Relaxed structures from a DFT study of the reaction H2O* → OH* + H* on Ru(10-15) precovered with 0.6 cymene per nm²

They can include metastable forms and reference structures, such as a clean host or a free molecule. Learned potentials proposed many of the starting structures, and made any amorphous part.

A slab (C10H14Ru100), relaxed in rev-vdW-DF2 with the first 50 atoms held:
124
Lattice="14.2115 0 0 -6.4626 11.9131 0 0 0 25" pbc="T T F"
Ru 7.378 0.919 6
Ru 6.086 3.301 6
Ru 4.793 5.684 6
Ru 3.501 8.067 6
Ru 2.208 10.449 6
Ru 0.273 0.148 6.134
Ru -1.02 2.53 6.134
Ru -2.312 4.913 6.134
Ru -3.605 7.296 6.134
Ru -4.897 9.678 6.134
Ru 4.793 1.058 6.803
Ru 3.501 3.441 6.803
Ru 2.208 5.824 6.803
Ru 0.916 8.206 6.803
Ru -0.377 10.589 6.803
Ru 11.899 0.287 6.937
Ru 10.607 2.67 6.937
Ru 9.314 5.053 6.937
Ru 8.022 7.435 6.937
Ru 6.729 9.818 6.937
Ru 2.208 1.198 7.607
Ru 0.916 3.581 7.607
Ru -0.377 5.963 7.607
Ru -1.669 8.346 7.607
Ru -2.962 10.729 7.607
Ru 9.314 0.427 7.741
Ru 8.022 2.81 7.741
Ru 6.729 5.192 7.741
Ru 5.437 7.575 7.741
Ru 4.144 9.957 7.741
Ru -0.377 1.338 8.411
Ru -1.669 3.72 8.411
Ru -2.962 6.103 8.411
Ru -4.254 8.485 8.411
Ru -5.547 10.868 8.411
Ru 6.729 0.567 8.544
Ru 5.437 2.949 8.544
Ru 4.144 5.332 8.544
Ru 2.852 7.714 8.544
Ru 1.559 10.097 8.544
Ru 11.25 1.477 9.214
Ru 9.957 3.86 9.214
Ru 8.665 6.242 9.214
Ru 7.372 8.625 9.214
Ru 6.08 11.008 9.214
Ru 4.144 0.706 9.348
Ru 2.852 3.089 9.348
Ru 1.559 5.471 9.348
Ru 0.267 7.854 9.348
Ru -1.026 10.237 9.348
Ru 8.677 1.624 10.012
Ru 7.385 4.006 10.012
Ru 6.087 6.383 10.008
Ru 4.793 8.768 10.008
Ru 3.5 11.153 10.008
Ru 1.568 0.852 10.121
Ru 0.277 3.229 10.121
Ru -1.012 5.616 10.109
Ru -2.311 8.001 10.12
Ru -3.599 10.376 10.121
Ru 6.078 1.757 10.795
Ru 4.786 4.143 10.795
Ru 3.493 6.522 10.799
Ru 2.2 8.905 10.799
Ru 0.912 11.286 10.796
Ru 11.873 3.364 10.934
Ru 10.587 5.737 10.934
Ru 13.175 0.97 10.953
Ru 9.289 8.133 10.953
Ru 8.014 10.516 10.959
Ru 3.478 1.891 11.646
Ru -1.688 11.417 11.644
Ru 10.588 1.115 11.74
Ru 2.179 4.27 11.651
Ru 8 5.883 11.739
Ru 0.892 6.653 11.65
Ru 6.71 8.255 11.71
Ru -0.403 9.03 11.651
Ru 5.408 10.653 11.71
Ru 9.292 3.498 11.752
Ru 0.863 2.042 12.331
Ru -0.419 4.405 12.328
Ru -1.707 6.78 12.327
Ru -2.989 9.143 12.329
Ru -4.246 11.574 12.32
Ru 7.972 1.24 12.471
Ru 6.677 3.628 12.471
Ru 5.385 6.002 12.471
Ru 4.09 8.386 12.474
Ru 2.795 10.775 12.47
Ru 12.575 2.241 13.083
Ru 11.292 4.585 13.088
Ru 10.029 6.938 13.084
Ru 5.5 1.442 13.234
Ru 4.192 3.811 13.233
Ru 2.899 6.192 13.236
Ru 1.601 8.584 13.237
Ru 8.695 9.332 13.161
Ru 0.312 10.966 13.233
Ru 7.403 11.739 13.162
H 3.175 0.081 14.282
H 5.249 8.329 14.705
H 4.512 9.921 15.092
C 7.846 9.075 15.202
C 6.672 9.883 15.186
C 6.782 11.298 15.243
C 0.331 0.004 15.281
C 5.336 9.237 15.338
C -5.069 9.693 15.311
H -2.343 9.961 15.263
C -4.948 11.113 15.297
H 7.737 8.01 15.422
C -3.585 11.769 15.356
H 2.262 1.959 15.525
H 5.892 11.88 15.496
H 0.402 1.054 15.559
H -4.218 9.086 15.615
C -2.48 10.858 15.889
H -1.521 11.401 15.878
C 2.88 1.218 16.055
H 3.907 1.616 16.075
H 5.207 8.896 16.381
H -2.685 10.542 16.925
H 2.524 1.133 17.094
